DFT results

r²SCAN+rVV10 gives CsGaSb2 in C2/c a mean Bader basin volume (Cs) of 37.0 Å³, a mean Bader basin volume (Ga) of 20.8 Å³ and a mean Bader basin volume (Sb) of 41.0 Å³.

r²SCAN+rVV10 gives Ag2HfI8 in C2/m a mean Bader basin volume (Ag) of 21.8 Å³, a mean Bader basin volume (Hf) of 14.2 Å³ and a mean Bader basin volume (I) of 45.9 Å³.

DFT (r2SCAN) gives La4CoCu in P2_1/m a mean Bader basin volume (La) of 29.3 Å³, a mean Bader basin volume (Co) of 25.8 Å³ and a mean Bader basin volume (Cu) of 29.1 Å³.

r²SCAN+rVV10 gives C12H18BBrN3P in P-1 a mean Bader basin volume (C) of 10.5 Å³, a mean Bader basin volume (H) of 7.6 Å³, a mean Bader basin volume (B) of 4.1 Å³, a mean Bader basin volume (P) of 10.5 Å³, a mean Bader basin volume (N) of 12.5 Å³ and a mean Bader basin volume (Br) of 37.0 Å³.